DFT results

We ran r²SCAN+rVV10 on a 5-atom Ti cluster on Cu(100) (lowest heaped or upright form) and found that its minimum intra-cluster Ti-Ti bond length is 2.56 angstrom, its d$_{min}$ to surface Cu is 2.53 angstrom, its total Bader charge of the cluster is 2.61 e, its net Hirshfeld spin moment of the cluster is 5.5 μB and its E$_{adh}$ (vs. isolated cluster at its as-adsorbed geometry, positive if bound) is 10.66 eV.